Computed values

r2SCAN+rVV10 predicts that TlBa4Ti2Ta3O16 in No. 123 has a heat of formation of -3.23 eV per atom.

r2SCANh gives K2Na2Bi2Si2O7(CO3)2 in No. 5 a heat of formation of -2.06 eV per atom.

r2SCAN+rVV10 predicts that RaLa3Ga4 in Pmmn has a heat of formation of -0.58 eV per atom.

r2SCAN meta-GGA predicts that LiMgB15C3N12 in No. 147 has a heat of formation of -1.05 eV per atom.